Task: estimate the DFT (r2SCAN) result for Cd$_6$O$_8$Ti in Fm$\bar{3}$m.
Answer: distance to the next valence band 0.00 eV

Task: estimate the DFT (r2SCAN) result for Ca12MgCu6 in Im-3.
Answer: plasma frequency 2.58 eV, rms Fermi velocity 3.45 ×10⁵ m/s and resistivity times mean free path 27.0 ×10⁻¹⁶ Ω m²

Task: estimate the DFT (r2SCAN) result for Hf$_2$Rh$_2$Y in I4/mmm.
Answer: nearest neighbours (Rh–Rh) 2.55 Å, nearest neighbours (Hf–Rh) 2.65 Å and nearest neighbours (Y–Rh) 3.39 Å

Task: estimate the r2SCAN+U+rVV10 result for PbCdMnCl6 in P-31c.
Answer: electron mass (in the ab plane) 1.2 m_e and electron mass (along c) 1.0 m_e

Q: What does r2SCAN+rVV10 shifted to the HSE06 gap give for Rb2NpCl4F2 in C2/m?
A: The refractive index at 589 nm (at 48° from c) is 1.61, the refractive index at 589 nm (at 38° from a) is 1.68 and the refractive index at 589 nm (along b) is 1.70.

Q: What does DFT (r2SCAN) give for AgAlZn$_4$ in C2/c?
A: The shear modulus is 32.3 GPa, the Young's modulus is 83.8 GPa, the Poisson ratio is 0.30, the density is 7.12 g/cm³, the hydrostatic bulk modulus is 54.9 GPa and the universal anisotropy index is 3.6.

Task: estimate the DFT (r2SCAN) result for PdS$_2$Se$_3$Y$_6$ in C2/m.
Answer: plasma frequency 2.53 eV, rms Fermi velocity 3.72 ×10⁵ m/s, resistivity times mean free path 30.3 ×10⁻¹⁶ Ω m², lowest plasma frequency 1.94 eV, highest plasma frequency 2.91 eV and resistivity times mean free path along best axis 24.3 ×10⁻¹⁶ Ω m²

Q: What does DFT (r2SCAN) give for Ag$_3$Sr$_6$Zn in P2$_1$/m?
A: The nearest neighbours (Ag–Ag) is 2.85 Å, the nearest neighbours (Ag–Zn) is 2.86 Å and the nearest neighbours (Sr–Ag) is 3.19 Å.